DFT results

DFT-r2SCAN predicts that K2CrO3(SO4) (space group P2_1/c) has an Eg (r2SCAN, no SOC) of 2.77 eV.

DFT-r2SCAN gives Zr2MoB2 (space group P4/mbm) an intensity reflection coefficient at 450 nm of 49 %, an intensity reflection coefficient at 550 nm of 45 %, an intensity reflection coefficient at 633 nm of 46 % and an intensity reflection coefficient at 650 nm of 48 %.

DFT-r2SCAN gives BaAg6In4 (space group P-6) a shortest Ag–In distance of 2.84 angstrom, a smallest silver–silver separation d_min of 2.89 angstrom and a shortest Ba–Ag distance of 3.57 angstrom.

DFT-r2SCAN gives Sr2NiPd3Ga4 (space group P-4m2) a Bader partial charge averaged over Sr sites of 1.41 e, a Bader partial charge averaged over Ni sites of -0.44 e, a Bader partial charge averaged over Pd sites of -0.97 e and a Bader partial charge averaged over Ga sites of 0.14 e.

DFT-r2SCAN predicts that MgGeSiO5 (space group C2/c) has a bandgap pressure coefficient αP of 62.1 meV/GPa, a calculated hydrostatic deformation potential of the gap (dE_g/dlnV) of -11.5 eV, a calculated hydrostatic deformation potential of the lowest direct gap (dE/d ln V) of -11.4 eV and a bulk modulus of 185 GPa.

DFT-HSE06 gives K3HoAc2Se6 (space group C2/m) (remark: 4f levels left out) a calculated band gap of 3.12 eV.

r2SCAN + SOC predicts that AgBi3O2(PO4)2 (space group P1) has a spin splitting ΔEVB of 8 meV, a valence-band spin-splitting constant of 0.11 eV Å and a SOC-induced conduction-band spin splitting of 220 meV.

r2SCAN+rVV10 predicts that C8H12ClN3O (space group P-1) has an elastic modulus c45 of -0.6 GPa, an elastic modulus c46 of -1.1 GPa and an elastic modulus c56 of 4.3 GPa.